NaBiTeS in P4/nmm by r2SCAN+rVV10 => net magnetic moment μ 0.00 μB/atom
Nd4CuAl3O12 in P-1 by r2SCAN (remark: 4f moments left out) => net magnetic moment μ 0.00 μB/atom
TiCu$_3$ in P6$_3$/mmc, hexagonal by r2SCAN => net magnetic moment μ 0.00 μB/atom
SrB$_4$O$_7$ in C2, monoclinic by r2SCAN => net magnetic moment μ 0.00 μB/atom
KNd$_2$CuS$_4$ in Cmcm, orthorhombic by r2SCAN (remark: 4f moments left out) => net magnetic moment μ 0.00 μB/atom
LiAu3 in Pm-3m by r2SCAN => net magnetic moment μ 0.00 μB/atom
perovskite LaYO$_3$ by HSE06 => net magnetic moment μ 0.00 μB/atom
Ba7Ta6O21 in R-3m by r2SCAN => net magnetic moment μ 0.00 μB/atom
KOsO$_3$ in Cmmm, orthorhombic by r2SCAN => net magnetic moment μ 0.00 μB/atom
MgHg3S4 in P-43m by r2SCAN+rVV10 => net magnetic moment μ 0.00 μB/atom
Ca$_3$Y$_2$Hf$_7$Al$_2$Te$_5$ in I4/mmm, tetragonal by PBEsol => net magnetic moment μ 0.00 μB/atom
Rb$_2$HfO$_3$ in Cmcm, orthorhombic by r2SCAN => net magnetic moment μ 0.00 μB/atom
KNa$_2$PO$_4$ in I$\bar{4}$2m, tetragonal by r2SCAN => net magnetic moment μ 0.00 μB/atom
PbSnSb2Te2 in P3m1 by r2SCAN+rVV10 => net magnetic moment μ 0.00 μB/atom
Ir$_4$Zn$_2$Al$_3$ in I4/mmm, tetragonal by r2SCAN => net magnetic moment μ 0.00 μB/atom
SnIrBr$_5$ in P2$_1$, monoclinic by r2SCAN => net magnetic moment μ 0.00 μB/atom
Ti$_5$IrO$_{12}$ in Cmmm, orthorhombic by r2SCAN+U => net magnetic moment μ 0.00 μB/atom
Y8Rh3Pd21 in P4mm by r2SCAN => net magnetic moment μ 0.00 μB/atom
PaPt$_5$Si in P4/mmm, tetragonal by r2SCAN => net magnetic moment μ 0.00 μB/atom
Ta$_2$C$_3$ in I$\bar{4}$3d, cubic by r2SCAN => net magnetic moment μ 0.00 μB/atom
Li2Ta5Os3Ir3Al2Sn3 in C2 by r2SCAN => net magnetic moment μ 0.00 μB/atom
CoFe$_7$Si$_4$O$_{16}$ in Pc, monoclinic by r2SCAN+U => net magnetic moment μ 0.00 μB/atom
CuMnS$_2$ in I$\bar{4}$2d, tetragonal by r2SCAN => net magnetic moment μ 1.00 μB/atom
K$_3$Sr$_2$Ca$_2$Bi$_3$F$_{20}$ in Cmmm, orthorhombic by r2SCAN => net magnetic moment μ 0.00 μB/atom